First-principles data

| formula | space group | case | measured | functional | remark | computed electronic band gap [eV] |
|---|---|---|---|---|---|---|
| HfNbCSn | - | (10-10)-cut slab, about 8 Å thick | - | HSE06 | - | 0.00 |
| TaW2Mo | F-43m | (110) face, 4.5 Å film | - | HLE17 | - | 0.00 |
| AcLaTl2Se4 | P2/m | - | - | LDA | - | 1.72 |
| WMo8 | I4/mmm | (100) face, 9.4 Å film | - | PBEsol | - | 0.00 |
| Pt4NiAl4Co | Amm2 | - | - | r2SCAN+rVV10 | - | 0.00 |
| InAs | P42/mnm | (001) surface, 10.8 Å film | bulk InAs (sphalerite, F-43m): band gap = 0.36 eV (at Γ) | mTASK | - | 1.16 |
| CaIrP | P213 | (001) face, 6.1 Å film | - | HSE06 | - | 0.00 |
| Ca2CdPSb | Cmc21 | - | - | SCAN+rVV10 | - | 1.08 |
| Sc2PdGa3 | P63/mmc | - | - | HSE06 | - | 0.00 |
| Pb2SnS3 | Immm | (001) surface, 12.4 Å film | - | HSE06 | - | 1.33 |
| CaNi4Sb2 | I4/mcm | (101) surface, 13.5 Å film | - | HSE06 | - | 0.00 |
| K2Li4SbAs | Pmm2 | - | - | AM05 | - | 0.72 |
| Ta3NbP4 | Imm2 | (100) face, 4.9 Å film | - | HSEsol | - | 0.00 |
| Ti2NbCu12 | I4/m | - | - | r2SCAN+rVV10 | - | 0.00 |
| MgGa2GeN4 | Amm2 | - | - | LC-ωPBE | - | 7.04 |
| SrCa3Zn | Cm | - | - | HSE12s | - | 0.00 |
| Fe8Pt | I4/mmm | (100) face, 4.3 Å film | - | HSE06 | - | 0.00 |
| Co2PtAl4 | C2/m | - | - | GAM | - | 0.00 |
| InGa2N2As | Imm2 | (100) surface, 5.2 Å film | - | HSE06 | doubtful | 0.30 |
| Ca2Ni3O8 | C2/m | - | - | r2SCAN | - | 0.93 |
| Ti4Ru3Cu | Fmmm | - | - | r2SCAN | - | 0.00 |
| cadmium monoxide | - | (110)-cut slab, about 11 Å thick, with Zn for the outermost Cd | - | PBEsol | - | 0.45 |
| GaAl4PAs4 | Imm2 | - | - | r2SCAN+D4 | - | 1.80 |
| Rb2MgHF3 | - | (100)-cut slab, about 10 Å thick ({100} on the underlying tetragonal axes), with K for the outermost Rb | - | HSE06 | - | 4.93 |
| MgZnSSe | P63mc | (10-10) face, 10.4 Å film | - | HSE06 | - | 2.90 |
| PdAu2Sn6 | C2/m | (100) face, 10.1 Å film | - | HSE12s | - | 0.00 |
| AgAuCuSn | P21/m | (100) surface, 10.2 Å film | - | PBEsol | - | 0.00 |
| SnTeS4 | P2/m | sheet, 4 layers | - | HSE06+D3 | - | 1.36 |
| Au4Ag5In | - | (100)-cut slab, about 7 Å thick (on the ordered crystal's own axes), with Li for the outermost Ag | - | LDA | - | 0.00 |
| SrPdSi3 | I4mm | - | - | HSEsol | - | 0.00 |
| Sc2InN3 | Cmcm | - | - | HSEsol | - | 1.67 |
| In4GeS3 | I4/mmm | - | - | HISS | - | 0.00 |